CaMg14Nb (No. 187), +1.6% biaxial strain in the (0001) plane; WC; density of states within about 0.4 eV of the Fermi level 0.605 states/eV per atom